Computed values

BeP$_2$ [P4$_1$2$_1$2] / HSE06 / volume 16.3 Å³/atom
Ta$_3$Mo(1 0 0) surface [I4/mmm], t$_{film}$ = 6.9 Å / HSE06 (remark: doubtful) / electronic DOS in a window of about ±0.2 eV centered on the Fermi energy 0.958 states/eV per atom